DFT results

DD-r2SCAN + one-dimensional multiphonon theory with HSE06 coupling run on monoclinic HfO2 (space group P21/c), interstitial F next to interstitial H, net spin 1 μB at charge -1 and 0 μB at charge -2, in a metastable form at charge -1 (remark: one charge is never the lowest (negative U); the pair isn't bound at some charges; the host also self-traps holes; other routes probably dominate; near or past the s-wave limit, so it only shows fast capture; depends on where the coupling is taken; such values missed their lab check badly, and real capture can be far faster) finished: direct NMP hole capture cross section, 300 K, charge state -2 = 1.8e-18 cm²
PBE0-D3(BJ)//ωB97X-D3(BJ) run on the gas-phase ion-pair formation e⁻ + CHF2I → CHFI⁺ + F⁻ + e⁻ (remark: not checked against measurements) finished: E_th (thermochemical, 0 K) = 9.79 eV
HSE run on non-crystalline In-Si oxide with In and Si in a 5:1 molar ratio (remark: a learned potential made the glass; not checked against measurements) finished: average conduction-band electron effective mass = 0.264 m0
r²SCAN run on interstitial H near the interface of SiO2 on the polar faces of 4H-SiC (model 3), 5.0 Å into the 4H-SiC from interface 1, the Si face, (0001), of 4H-SiC against SiO2, bonded to 1 C + 1 Si at charge +1, bonded to 4 Si at charge -1 (remark: one site in one model; a metastable level in HSE06; its depth differs with its charge; the same calculation in HSE06 missed its lab check) finished: trap energy E_T − E_V for the 0/-1 transition, with E_V of 4H-SiC = 0.78 eV
DD-r2SCAN run on α-quartz silica (space group No. 154), Tc substitutional on Si, global-minimum configuration found for each charge state (remark: the supercell may bias an open shell's anisotropy; not checked against measurements) finished: gradient of formation energy against tensile biaxial strain, (001) plane, charge +1, p-type limit (E_F at VBM) = -2 meV/%, dE_f/dε for uniaxial stress ∥ [100] (ε > 0 in tension, q = +1, E_F = E_VBM, min. over orientations) = -9 meV/%, max. dE_f/dε over orientations (uniaxial stress ∥ [100], tensile ε > 0, q = +1, E_F = E_VBM) = 15 meV/%
r2SCAN-D4//ωB97X-D3(BJ) run on the gas-phase reaction Mo(CO)5 + Si(OH)(OSiH3)3 → MoH(OSi(OSiH3)3)(CO)5, second reactant: a molecular model of a lone silanol; surface modeled: silica (remark: not checked against measurements) finished: activation enthalpy at 298 K relative to the separated reactants on the singlet surface = 59.8 kJ mol⁻¹
RPBE on rescaled r2SCAN geometries run on molybdenum (space group No. 229), suspended (100)-oriented film, 0.63 nm in thickness,, slab of 4 atomic layers, ordered Cl adlayer (10.1 atoms/nm²) on the top surface, 300 K, transport along [011] (remark: not checked against measurements; the adsorbed atoms are so close that they probably repel and overlap) finished: Sharvin conductance per unit width with E_F shifted by -0.2 eV = 7.64 G₀/nm, Sharvin conductance per unit width with E_F shifted by -0.1 eV = 6.17 G₀/nm, Sharvin conductance per unit width with E_F shifted by +0.1 eV = 6.86 G₀/nm, Sharvin conductance per unit width with E_F shifted by +0.2 eV = 7.47 G₀/nm
ωB97M-V//ωB97X-D3(BJ) run on gaseous Nb(O)Me2, name: dimethyloxoniobium (remark: a ground state's spin is unsure) finished: Nb-centred 4d character of the orbital holding the additional electron in the structurally relaxed anion = 94 %, H-centred 1s character of the orbital holding the additional electron in the structurally relaxed anion = 4 %, RMS orbital radius of the additional electron in the relaxed negative ion = 1.4 angstrom
HISS run on O vacancy with extra NH, near the a-Al₂O₃/a-InGaZnO₄ interface, 1.5 Å deep in a-InGaZnO₄, measured from interface 1 (remark: one site in one model; the carrier is trapped on other atoms nearby; not checked against measurements) finished: free-radical NH binding energy (positive for binding), total charge +1 unchanged = 3.46 eV, free-radical NH binding energy (positive for binding), total charge 0 unchanged = 5.00 eV, NH binding energy in the n-type limit (ε_F at the CBM of amorphous InGaZnO₄, isolated-radical reference, positive means bound) = 5.00 eV
r²SCAN run on asymmetric 50.1° grain boundary (2 -3 0)/(-2 8 -7) (Σ39) in fcc Cu (remark: a lower structure may exist) finished: interfacial excess volume per unit area = 0.22 angstrom, min. Cu-Cu interatomic distance, d_min = 2.32 angstrom
rev-vdW-DF2 run on SiICH₃ adsorbed on Si-terminated t-MoSi₂(112) finished: minimum Si-Si bond length between adsorbate and surface = 2.28 angstrom, shortest interfacial Si–Mo bond, adsorbate Si to surface Mo = 2.57 angstrom, C–H bond length in the adsorbate = 1.10 angstrom, C–Si bond length in the adsorbate = 1.88 angstrom, Si–I bond length in the adsorbate = 2.53 angstrom
HISS run on stack of pseudomorphic Ge on Si(001), interface-1 (remark: not checked against measurements) finished: conduction band offset (CBM of Si less that of Ge) = -0.29 eV
HSE06 on r2SCAN+rVV10 geometries run on wurtzite ZnO (0001) slab model (space group P63mc, 3 cation layers, no substrate), 2×2 cell, with 1 × (O²⁻ added on the positive face and O²⁻ taken off on the negative face) per 36 Å² cell (remark: not checked against measurements; the k-mesh can miss a band edge) finished: ionization potential (IP) on the positive-polarization side = 6.69 eV, IP on the negative side of the polarization = 6.79 eV, E_ea (positively polarised face) = 5.10 eV, E_ea (negatively polarised face) = 5.20 eV, theoretical energy gap (counting any surface states) = 1.6 eV
HSE06 on r2SCAN geometries run on bulk InAs (F-43m) in which 3.12% of the indium sites are occupied by cadmium (impurity density 5.6×10²⁰ cm⁻³), periodically arranged neutral impurities, cell dimensions from r2SCAN+rVV10 for the undoped crystal, no spin-orbit interaction (remark: not checked against measurements) finished: Fermi velocity relative to that of the undoped band, corrected for supercell zone folding = 1, unfolded-band spectral weight at k_F = 95 %, Cd-projected weight of the band at E_F = 2.1 %, fraction of the band on the replaced host atom prior to doping, at the Fermi surface = 0.8 %
LAK on r2SCAN geometries run on non-crystalline In–Ga–Zn oxide with [In]:[Ga]:[Zn] = 2:1:2, In atom (with a share of the trapped electrons; neighbours O at 2.13, 2.21, 2.24, 2.26 and 2.33 Å; nearest metal In at 2.81 Å; 2.71 Å from the defect) at interstitial H (charge -1; as a hydroxyl; nearest metals Ga at 2.3 Å, In at 2.4 Å, Zn at 2.7 Å, In at 2.7 Å and Zn at 2.8 Å) (remark: such values missed their lab check, which had only other elements; a learned potential made the glass; it may ionize in a larger cell; metals trap two of the electrons, and in HSE06 such forms are almost never as stable as charge +1) finished: indium-115 quadrupolar coupling C_Q = -237 MHz, asymmetry η_Q of the quadrupole coupling tensor = 0.86
GGA-PBEsol run on rutile TiO2, (111) film clamped to the lattice of IrO2, space group Cm, the ideal rutile cell's axes a ≤ b (remark: not checked against measurements; functionals disagree on whether it's polar; the cell is polar, so this may be a frozen ferroelectric's response; its symmetry isn't settled; undoped rutile TiO2 comes out much too soft) finished: ionic polarisation using formal charges = 1.5 μC cm⁻²